{"formula": "ordered Zr0.6Ti0.4S2", "sg": "P-1", "case": "Br dopant on a S site (Br_S) (site 2 of 5), 1/20 substitution", "xc": "r2SCAN+D3(BJ)", "a-axis lattice constant [Å]": 3.579, "lattice parameter b [Å]": 6.880, "c-axis lattice parameter [Å]": 13.68, "mean dopant–neighbour distance over the 3 closest atoms [Å]": 2.777, "ΔV/V (per-atom volumes) [%]": 1.360}
{"formula": "KLi2F3", "sg": "I4/mmm", "case": "(100) surface, 5.6 Å film", "xc": "DFT-HSE06", "calculated minimum vertical band gap [eV]": 7.715}
{"formula": "Fe3 Ge1 Te2", "sg": "P6_3/mmc", "case": "ultrathin sheet, 1L nanosheet", "xc": "rVV10", "net spin moment [μ_B/atom]": 1.06}
{"formula": "Al4 Co1 Ni5 Ta2", "sg": "I4/mmm", "xc": "MACE-MPA-0 (machine-learned potential)", "bulk modulus B [GPa]": 180}
{"formula": "ordered Ba0.8Ca0.2Te", "case": "thin film exposing the (11-20) face, ~10 Å thick ({110} of the parent cubic lattice), outermost Ba replaced by Sr", "xc": "DFT (LDA)", "electron affinity (EA) [eV]": 2.43}
{"formula": "Cu1 Ru1 Zn2", "sg": "C2/m", "case": "neutral O in an interstitial position (O_i), 36-site supercell", "xc": "AM05", "density of electronic states g(E) within roughly 0.4 eV on either side of the Fermi level [states/eV per atom]": 0.555}
{"formula": "Al2 Cu1 Ni3", "sg": "Cmmm", "case": "neutral vacant Al site (Va_Al), 36-site supercell", "xc": "DFT-r2SCAN", "density of electronic states g(E) within roughly 0.4 eV on either side of the Fermi level [states/eV per atom]": 0.511}
{"formula": "Cd3 Hg2 Se1 Te4", "sg": "Imm2", "case": "(100) surface plane, 6.8 Å thick", "xc": "DFT-PBEsol", "electron affinity (EA) [eV]": 4.07}
{"formula": "Al2 Mg3 Pb10 S15", "sg": "Cm", "case": "widely separated impurity pair", "xc": "DFT-HSE06", "remark": "doubtful", "calculated occupied-unoccupied gap [eV]": 0.255}
{"formula": "InAl3As3Sb", "sg": "Pm", "case": "neutral In vacancy, 32-atom cell", "xc": "DFT-r2SCAN", "average outward displacement of the defect's nearest neighbors [Å]": -0.269, "greatest distance moved by any host atom [Å]": 0.397}
{"formula": "Ag1 Au2 Cu1 Ni4 Pb8", "sg": "C2/m", "xc": "MACE-MPA-0 (machine-learned potential)", "modulus of rigidity (Hill average) [GPa]": 22.58, "Young's modulus (Voigt–Reuss–Hill average) [GPa]": 60.15, "maximum zone-centre vibrational frequency of the computational cell [cm⁻¹]": 171.4, "mixing energy relative to Ni2AuAgPb4 and Ni2AuCuPb4 in the P2/m structure [meV per atom]": 1.820, "Poisson's ratio from the Hill-averaged bulk and shear moduli": 0.332, "longitudinal wave velocity of the polycrystalline aggregate [km s⁻¹]": 2.798}
{"formula": "Pd13 Sn2", "sg": "P-1", "xc": "HSEsol", "calculated bandgap [eV]": 0.00}
{"formula": "La2 Mg4 Pd1 Pt1", "sg": "Amm2", "xc": "DFT-HSE06", "calculated bandgap [eV]": 0.00}
{"formula": "Ag1 Cr4 Mn1 Se8", "sg": "I-4m2", "xc": "PBEsol+DMFT", "largest long-lived d-shell local moment in the paramagnetic state [Bohr magnetons]": 4.329, "largest instantaneous d-shell magnetic moment [Bohr magnetons]": 4.395}
{"formula": "Hf1 Mo8 Nb2", "sg": "C2/m", "xc": "MACE-MPA-0 (machine-learned potential)", "ΔHf [eV per atom]": -0.07}
{"formula": "Al3 Cu2 Pt1 Zr3", "sg": "P-62m", "xc": "MACE-MPA-0 (machine-learned potential)", "bulk modulus B [GPa]": 115}
{"formula": "Ga1 Mo1 O4", "sg": "I4_1md", "xc": "DFT-PBEsol", "remark": "doubtful: the moment doesn't fit the electron count, so bands are partly filled on this k-mesh", "density of electronic states g(E) within roughly 0.4 eV on either side of the Fermi level [states/eV per atom]": 0.399, "spin polarization near the Fermi level [%]": 41.19, "maximum spin magnetic moment on a single atom [Bohr magnetons]": 0.515}
{"formula": "CdAlAsSe", "sg": "R3m", "xc": "DFT-HSE06", "calculated bandgap [eV]": 1.97}
{"formula": "TaRu2", "sg": "I41/amd", "xc": "DFT-PBEsol", "softest optical mode frequency at q = 0 (negative if unstable) [cm⁻¹]": 59.16}
{"formula": "Ag1 Au2 Mn1", "sg": "I-4m2", "xc": "TASK", "density of electronic states g(E) within roughly 0.2 eV on either side of the Fermi level [states/eV per atom]": 0.309, "average band velocity magnitude at EF [10⁵ m/s]": 10.28, "spin polarization near the Fermi level [%]": -20.78, "maximum spin magnetic moment on a single atom [Bohr magnetons]": 4.407}
{"formula": "VPt3Zn2", "sg": "P4/mmm", "case": "(101) surface, 10.7 Å film", "xc": "vdW-DF3-opt1", "density of electronic states g(E) within roughly 0.2 eV on either side of the Fermi level [states/eV per atom]": 0.551}
{"formula": "O4 Sc1 Y1", "sg": "Cm", "case": "(010) surface plane, 3.5 Å thick", "xc": "vdW-DF3-opt1", "calculated minimum vertical band gap [eV]": 2.703}
{"formula": "Al1 Ga2 Ta1", "case": "thin film exposing the (100) face, approximately 11 Å in thickness, {110}-oriented in the parent tetragonal frame, indium in place of the outermost aluminum", "xc": "DFT-PBEsol", "average nearest-neighbor distance [Å]": 2.691, "vertical distance between the top and bottom atoms [Å]": 10.42, "substituent–host NN distance in the slab [Å]": 2.988}
{"formula": "Nb2CoSi2", "sg": "C2/m", "case": "Al substituting for Co, 1 in 6", "xc": "r2SCAN+rVV10", "substitution energy E_sub [eV]": 1.20}